At the r2SCAN level, MnCa₅P₄ (space group Cm, #8) shows an rms displacement of P along the a axis at 298 K of 0.101 angstrom, an rms displacement of P along the b axis at 298 K of 0.090 angstrom and an rms thermal displacement of P atoms parallel to c at 298 K of 0.115 angstrom.
According to r2SCAN+rVV10, InPSe₃S (space group P1, #1) has an rms displacement of In along the a axis at 298 K of 0.115 angstrom, an rms displacement of In along the b axis at 298 K of 0.117 angstrom, an rms thermal displacement of In atoms parallel to c at 298 K of 0.121 angstrom, an rms displacement of P along the a axis at 298 K of 0.106 angstrom, an rms displacement of P along the b axis at 298 K of 0.108 angstrom and an rms thermal displacement of P atoms parallel to c at 298 K of 0.104 angstrom.
According to r2SCAN+rVV10, HgTl₂GeTe₄ (space group I4̄2m, #121) has an rms thermal displacement of Te atoms parallel to c at 298 K of 0.137 angstrom and an rms displacement of Te perpendicular to c at 298 K of 0.136 angstrom.
At the r2SCAN+rVV10 level, SnHgAg₂SeS₃ (space group Cm, #8) shows an rms displacement of S along the a axis at 298 K of 0.168 angstrom, an rms displacement of S along the b axis at 298 K of 0.156 angstrom and an rms thermal displacement of S atoms parallel to c at 298 K of 0.152 angstrom.
According to r2SCAN, MgS (space group P6₃mc, #186) has an rms thermal displacement of Mg atoms parallel to c at 298 K of 0.113 angstrom, an rms displacement of Mg perpendicular to c at 298 K of 0.110 angstrom, an rms thermal displacement of S atoms parallel to c at 298 K of 0.106 angstrom and an rms displacement of S perpendicular to c at 298 K of 0.105 angstrom.
At the r2SCAN level, IrBa₂O₆ (space group P6₃mc, #186) shows an rms thermal displacement of Ba atoms parallel to c at 298 K of 0.103 angstrom, an rms displacement of Ba perpendicular to c at 298 K of 0.098 angstrom, an rms thermal displacement of Ir atoms parallel to c at 298 K of 0.085 angstrom, an rms displacement of Ir perpendicular to c at 298 K of 0.078 angstrom, an rms thermal displacement of O atoms parallel to c at 298 K of 0.115 angstrom and an rms displacement of O perpendicular to c at 298 K of 0.113 angstrom.
At the r2SCAN level, Ga₂BaSiS₆ (space group P1, #1) shows an rms displacement of Si along the a axis at 298 K of 0.092 angstrom, an rms displacement of Si along the b axis at 298 K of 0.092 angstrom, an rms thermal displacement of Si atoms parallel to c at 298 K of 0.099 angstrom, an rms displacement of S along the a axis at 298 K of 0.110 angstrom, an rms displacement of S along the b axis at 298 K of 0.106 angstrom and an rms thermal displacement of S atoms parallel to c at 298 K of 0.107 angstrom.
According to r2SCAN+rVV10, Ga₃In₂As₃S₃ (space group Pmm2, #25) has an rms displacement of In along the a axis at 298 K of 0.115 angstrom, an rms displacement of In along the b axis at 298 K of 0.103 angstrom, an rms thermal displacement of In atoms parallel to c at 298 K of 0.125 angstrom, an rms displacement of Ga along the a axis at 298 K of 0.100 angstrom, an rms displacement of Ga along the b axis at 298 K of 0.105 angstrom and an rms thermal displacement of Ga atoms parallel to c at 298 K of 0.102 angstrom.
At the r2SCAN level, PdS₂O₇ (space group P2₁/c, #14) shows an rms displacement of O along the a axis at 298 K of 0.122 angstrom, an rms displacement of O along the b axis at 298 K of 0.121 angstrom and an rms thermal displacement of O atoms parallel to c at 298 K of 0.122 angstrom.
According to r2SCAN+rVV10, BSeF (space group P3m1) has an rms thermal displacement of B atoms parallel to c at 298 K of 0.140 angstrom, an rms displacement of B perpendicular to c at 298 K of 0.092 angstrom, an rms thermal displacement of Se atoms parallel to c at 298 K of 0.153 angstrom, an rms displacement of Se perpendicular to c at 298 K of 0.075 angstrom, an rms thermal displacement of F atoms parallel to c at 298 K of 0.138 angstrom and an rms displacement of F perpendicular to c at 298 K of 0.160 angstrom.
According to r2SCAN, WPdSrO₆ (space group P312, #149) has an rms thermal displacement of Sr atoms parallel to c at 298 K of 0.079 angstrom, an rms displacement of Sr perpendicular to c at 298 K of 0.100 angstrom, an rms thermal displacement of Pd atoms parallel to c at 298 K of 0.079 angstrom, an rms displacement of Pd perpendicular to c at 298 K of 0.064 angstrom, an rms thermal displacement of W atoms parallel to c at 298 K of 0.085 angstrom and an rms displacement of W perpendicular to c at 298 K of 0.067 angstrom.
According to r2SCAN, Ga₂EuAs₂O₇ (space group R32, #155) has an rms thermal displacement of Eu atoms parallel to c at 298 K of 0.101 angstrom, an rms displacement of Eu perpendicular to c at 298 K of 0.102 angstrom, an rms thermal displacement of Ga atoms parallel to c at 298 K of 0.107 angstrom, an rms displacement of Ga perpendicular to c at 298 K of 0.091 angstrom, an rms thermal displacement of As atoms parallel to c at 298 K of 0.105 angstrom and an rms displacement of As perpendicular to c at 298 K of 0.096 angstrom.